[LAK on r2SCAN geometries] amorphous InGaZnO4 (cooled at 3 K/ps), In atom (bonded to 6 O; 3.75 Å from the defect) at interstitial H (charge -1; as H on metal; nearest metals Zn at 1.7 Å, Zn at 1.9 Å, In at 2.2 Å, Ga at 2.7 Å and Ga at 3.1 Å) (remark: such values missed their lab check, which had only other elements; a learned potential made the glass; usually not the lowest form at this charge; includes a lasting rearrangement of the glass): quadrupole coupling C_Q of ¹¹⁵In = 158 MHz